{"compound": "LuPt on amorphous Al2O3", "method": "r²SCAN", "remark": "a learned potential made the glass", "separated-electrode WF [eV]": 3.14, "unrelaxed work of separation [J m-2]": 2.40}
{"compound": "Cu3Ir on amorphous ZrO2", "method": "r²SCAN", "remark": "a learned potential made the glass", "separated-electrode WF [eV]": 4.26, "unrelaxed work of separation [J m-2]": 1.37}
{"compound": "Al₂O₃/Co₃Cr interface", "method": "r²SCAN", "remark": "a learned potential made the glass", "separated-electrode WF [eV]": 4.30, "unrelaxed work of separation [J m-2]": 1.78}
{"compound": "AgRe on amorphous ZrO2", "method": "r²SCAN", "remark": "a learned potential made the glass", "separated-electrode WF [eV]": 4.01, "unrelaxed work of separation [J m-2]": 0.623}
{"compound": "HfO₂/MoPt interface", "method": "r²SCAN", "remark": "a learned potential made the glass", "separated-electrode WF [eV]": 4.32, "unrelaxed work of separation [J m-2]": 2.44}